intermetallic AuZnIn2 (P6_3/mmc, no. 194) was studied in HSE, where its mean atomic volume equals 22.3 Å3/atom. Pb2Sn2TeS2Se (Cm, no. 8) was studied in HSE, where its heat of formation equals -0.43 eV per atom. Within rVV10, Zn2OCl2 (P-3m1) is found to have a bulk modulus B_0 of 45 GPa. intermetallic Ta2NbRu (Fm-3m, no. 225) was studied in LDA, where its mean atomic volume equals 16.0 Å3/atom. PtTiTe3S (P3m1) (on the lattice of PtPdTe3S) was studied in HSE06+D3(BJ), where its calculated E_g equals 0.00 eV. Within PET-OMat-S (machine-learned potential), lanthanum zirconium tantalum germanide (La2ZrTaGe2) (Immm, no. 71) (constrained to the La2HfZrGe2 lattice) (remark: without LO-TO splitting) is found to have a highest optical phonon frequency at Γ of 188 1/cm. Within GFN1-xTB (tight binding), Pt (Fm-3m, no. 225) ([111] axis strained uniaxially by +1%) is found to have a strain energy of -0.645 meV/atom and a uniaxial normal stress (compression negative) of -0.842 GPa. Within r²SCAN, indium aluminum arsenide (In5AlAs6) (Pmm2, no. 25) is found to have a calculated min. direct gap of 0.400 eV.